Calculated properties

According to PBE+D3, a sheet of brucite MgH2O2 (P-3m1) (5 layers thick) has a cleavage energy of 0.90 J/m^2.
At the GGA-PBE level, Y_{Ca} in CaMg4Hf (P-6m2) (16.7% Y substitution) shows a lattice constant a of 5.958 Å, a unit-cell parameter c of 9.581 Å, a mean dopant–neighbour distance over the 16 closest atoms of 3.497 Å and a relative variation of the volume per atom of -0.475 %.
At the r²SCAN level, LaCo2C2 (I4/mmm) shows an average DOS within approximately ±0.4 eV of the Fermi level of 0.468 states/eV per atom.
According to GGA-PBE, SnO2 (P3121) has a calculated lowest direct bandgap of 1.916 eV. Measurements on SnO2 (rutile, P42/mnm) find a band gap of 3.7 eV (0 K).
According to GGA-PBEsol, Nb_{Zr} in Hf3ZrMo2N6 (R3) (sublattice concentration 1/4) has an average DOS within approximately ±0.4 eV of the Fermi level of 0.393 states/eV per atom.
At the vdW-DF-C09 level, orthorhombic LaTaO4(0 1 0) surface (15.0 Å thick film) (remark: doubtful: it includes the strain energy of another functional's geometry) shows a surface formation energy of 1.02 J/m^2.
At the SevenNet-0 (machine-learned potential) level, Cs2SnPbF6 (P4/mmm) shows a mean atomic volume of 22.9 Å3/atom.
At the r2SCAN+D3(BJ)-ATM level, La_{Zr} in Hf2ZrTiO8 (P-42m) (sublattice concentration 1/4) (remark: doubtful) shows an energy of substitution of 3.31 eV.
At the GGA-PBEsol level, H_{C} in Si4GeC3 (P-43m) (16.7% H substitution) shows a mean dopant–neighbour distance over the 4 closest atoms of 2.216 Å and a relative variation of the volume per atom of 1.657 %.
At the GFN1-xTB (tight binding) level, Ge3C (P-4m2) shows a bulk modulus K of 96 GPa.
According to WC, scheelite SrWO4(0 0 1) surface (8.9 Å thick film) has an electron affinity (EA) of 2.57 eV.
At the HSE06@PBE level, ordered Sb2Se1.25S1.75 (Pm) shows a calculated energy gap of 1.37 eV.